DFT results

AcMoO₄ (actinium molybdenum oxide) (No. 88); r2SCAN+U; electron DOS effective mass 4.2 mₑ; conduction band effective density of states Nc at 300 K 2.2e+20 cm^-3; gap to the next-higher conduction band in the same spin channel 0.02 eV; hole mass 9.4 mₑ; valence-band density-of-states effective mass 8.6 mₑ; hole effective density of states (Nv) at 300 K 6.4e+20 cm^-3
La2NiSnO6 (P21/c); r2SCAN+U; electron DOS effective mass 3.0 mₑ; conduction band effective density of states Nc at 300 K 1.3e+20 cm^-3; gap to the next-higher conduction band in the same spin channel 0.13 eV; hole mass 1.4 mₑ; valence-band density-of-states effective mass 2.7 mₑ; hole effective density of states (Nv) at 300 K 1.1e+20 cm^-3
LiMgBeH₅ (lithium magnesium beryllium hydride) (No. 15); r²SCAN; electron DOS effective mass 0.54 mₑ; conduction band effective density of states Nc at 300 K 1e+19 cm^-3; energy separation to the next conduction band 0.94 eV; hole mass 1.2 mₑ; valence-band density-of-states effective mass 2.0 mₑ; hole effective density of states (Nv) at 300 K 7.2e+19 cm^-3
NaV6O11 (Cmc21); r2SCAN+U; electron DOS effective mass 8.2 mₑ; conduction band effective density of states Nc at 300 K 5.9e+20 cm^-3; gap to the next-higher conduction band in the same spin channel 0.00 eV; energy of the opposite-spin conduction band minimum above the CBM 0.75 eV; hole mass 5.8 mₑ; valence-band density-of-states effective mass 4.6 mₑ
Fr2VI5 (Fmm2); r2SCAN+U+rVV10; electron DOS effective mass 15 mₑ; conduction band effective density of states Nc at 300 K 1.5e+21 cm^-3; gap to the next-higher conduction band in the same spin channel 0.28 eV; hole mass 1.9 mₑ; valence-band density-of-states effective mass 2.7 mₑ; hole effective density of states (Nv) at 300 K 1.1e+20 cm^-3
CaInPuCl₆ (calcium indium plutonium chloride) (No. 163); r2SCAN+rVV10; electron DOS effective mass 15 mₑ; conduction band effective density of states Nc at 300 K 1.4e+21 cm^-3; gap to the next-higher conduction band in the same spin channel 0.00 eV; energy of the opposite-spin conduction band minimum above the CBM 1.64 eV; valence-band density-of-states effective mass 21 mₑ; hole effective density of states (Nv) at 300 K 2.5e+21 cm^-3
Ba₂NiF₆ (barium nickel fluoride) (No. 139); r2SCAN+U; electron DOS effective mass 7.5 mₑ; conduction band effective density of states Nc at 300 K 5.2e+20 cm^-3; gap to the next-higher conduction band in the same spin channel 0.38 eV; hole mass 14 mₑ; valence-band density-of-states effective mass 12 mₑ; hole effective density of states (Nv) at 300 K 1e+21 cm^-3
Li2BaPtCl8 (P-1); r2SCAN+rVV10; electron DOS effective mass 3.1 mₑ; conduction band effective density of states Nc at 300 K 1.3e+20 cm^-3; energy separation to the next conduction band 0.51 eV; hole mass 3.3 mₑ; valence-band density-of-states effective mass 3.5 mₑ; hole effective density of states (Nv) at 300 K 1.7e+20 cm^-3
AsMnO₅Zn (No. 62); r2SCAN+U; electron DOS effective mass 1.2 mₑ; conduction band effective density of states Nc at 300 K 3.4e+19 cm^-3; gap to the next-higher conduction band in the same spin channel 0.00 eV; energy of the opposite-spin conduction band minimum above the CBM 1.23 eV; hole mass 1.4 mₑ; valence-band density-of-states effective mass 0.82 mₑ
C₁₆H₁₇CuNO₄S (No. 2); r2SCAN+rVV10; electron DOS effective mass 16 mₑ; conduction band effective density of states Nc at 300 K 1.6e+21 cm^-3; gap to the next-higher conduction band in the same spin channel 1.52 eV; hole mass 7.1 mₑ; valence-band density-of-states effective mass 5.9 mₑ; hole effective density of states (Nv) at 300 K 3.6e+20 cm^-3
CsF₈H₂Pt (No. 2); r²SCAN; electron DOS effective mass 24 mₑ; conduction band effective density of states Nc at 300 K 3e+21 cm^-3; gap to the next-higher conduction band in the same spin channel 2.94 eV; hole mass 8.4 mₑ; valence-band density-of-states effective mass 8.4 mₑ; hole effective density of states (Nv) at 300 K 6.2e+20 cm^-3
lanthanum gallium garnet (No. 230); r²SCAN; electron DOS effective mass 0.35 mₑ; conduction band effective density of states Nc at 300 K 5.2e+18 cm^-3; energy separation to the next conduction band 0.89 eV; hole mass 4.2 mₑ; valence-band density-of-states effective mass 3.4 mₑ; hole effective density of states (Nv) at 300 K 1.6e+20 cm^-3
C₁₂H₆N₁₈ORb₂ (No. 15); r2SCAN+rVV10; electron DOS effective mass 13 mₑ; conduction band effective density of states Nc at 300 K 1.2e+21 cm^-3; energy separation to the next conduction band 0.00 eV; hole mass 25 mₑ; valence-band density-of-states effective mass 11 mₑ; hole effective density of states (Nv) at 300 K 9.4e+20 cm^-3
gadolinium titanate (No. 36); r²SCAN; electron DOS effective mass 5.6 mₑ; conduction band effective density of states Nc at 300 K 3.3e+20 cm^-3; gap to the next-higher conduction band in the same spin channel 0.01 eV; energy of the opposite-spin conduction band minimum above the CBM 0.03 eV; hole mass 4.6 mₑ; valence-band density-of-states effective mass 5.3 mₑ
RbK₅Cl₆ (rubidium potassium chloride) (No. 12); r2SCAN+rVV10; electron DOS effective mass 0.44 mₑ; conduction band effective density of states Nc at 300 K 7.4e+18 cm^-3; energy separation to the next conduction band 1.92 eV; hole mass 3.7 mₑ; valence-band density-of-states effective mass 6.8 mₑ; hole effective density of states (Nv) at 300 K 4.5e+20 cm^-3
BrCl₃Cs₂Hg (No. 71); r2SCAN+rVV10; electron DOS effective mass 0.65 mₑ; conduction band effective density of states Nc at 300 K 1.3e+19 cm^-3; energy separation to the next conduction band 3.17 eV; hole mass 0.53 mₑ; valence-band density-of-states effective mass 1.4 mₑ; hole effective density of states (Nv) at 300 K 4.4e+19 cm^-3
K3Sb2Cl9 (P-3m1); r2SCAN+rVV10; electron DOS effective mass 2.3 mₑ; conduction band effective density of states Nc at 300 K 8.9e+19 cm^-3; energy separation to the next conduction band 0.00 eV; hole mass 0.85 mₑ; valence-band density-of-states effective mass 1.2 mₑ; hole effective density of states (Nv) at 300 K 3.1e+19 cm^-3
NaBa4U3O12 (Im-3m); r2SCAN+U; electron DOS effective mass 11 mₑ; conduction band effective density of states Nc at 300 K 8.6e+20 cm^-3; gap to the next-higher conduction band in the same spin channel 0.00 eV; valence-band density-of-states effective mass 45 mₑ; hole effective density of states (Nv) at 300 K 7.7e+21 cm^-3; energy separation to the next valence band of the same spin 0.00 eV
Ca₂K₂O₁₂S₃ (No. 198); r²SCAN; electron DOS effective mass 0.58 mₑ; conduction band effective density of states Nc at 300 K 1.1e+19 cm^-3; energy separation to the next conduction band 1.02 eV; hole mass 42 mₑ; valence-band density-of-states effective mass 19 mₑ; hole effective density of states (Nv) at 300 K 2.1e+21 cm^-3
AuAlTe2 (P42/m); r2SCAN+rVV10; electron DOS effective mass 1.0 mₑ; conduction band effective density of states Nc at 300 K 2.6e+19 cm^-3; energy separation to the next conduction band 0.41 eV; hole mass 0.64 mₑ; valence-band density-of-states effective mass 1.2 mₑ; hole effective density of states (Nv) at 300 K 3.3e+19 cm^-3
Ca₂GeS₃ (No. 71); r²SCAN; electron DOS effective mass 1.2 mₑ; conduction band effective density of states Nc at 300 K 3.1e+19 cm^-3; energy separation to the next conduction band 1.63 eV; hole mass 0.46 mₑ; valence-band density-of-states effective mass 3.0 mₑ; hole effective density of states (Nv) at 300 K 1.3e+20 cm^-3
Ag2CdGeTeSe3 (Cm); r2SCAN+rVV10; electron DOS effective mass 0.064 mₑ; conduction band effective density of states Nc at 300 K 4e+17 cm^-3; energy separation to the next conduction band 1.86 eV; hole mass 0.46 mₑ; valence-band density-of-states effective mass 1.1 mₑ; hole effective density of states (Nv) at 300 K 2.8e+19 cm^-3
Tl₂PbHfS₄ (thallium lead hafnium sulfide) (No. 15); r2SCAN+rVV10; electron DOS effective mass 0.32 mₑ; conduction band effective density of states Nc at 300 K 4.6e+18 cm^-3; energy separation to the next conduction band 0.88 eV; hole mass 0.40 mₑ; valence-band density-of-states effective mass 0.42 mₑ; hole effective density of states (Nv) at 300 K 6.9e+18 cm^-3
AcFO₂Pb (No. 11); r²SCAN; electron DOS effective mass 0.88 mₑ; conduction band effective density of states Nc at 300 K 2.1e+19 cm^-3; energy separation to the next conduction band 0.19 eV; hole mass 1.6 mₑ; valence-band density-of-states effective mass 1.8 mₑ; hole effective density of states (Nv) at 300 K 6.3e+19 cm^-3